Si3≡Si• dangling bond near the SiO2/Si(001) interface, model 3, 0.8 Å into the Si from interface 2, total charge -1, reaction: Si-H + H in a bond of the channel → bare Si + H2 by HSE06 (remark: one path at one site in one model; the bonds that change differ from those named; the reactants have a lower arrangement; this method missed its lab check) => energy of the initial state relative to the neutral dangling bond alone, H2 in the gas and an electron at the conduction edge of Si 0.15 eV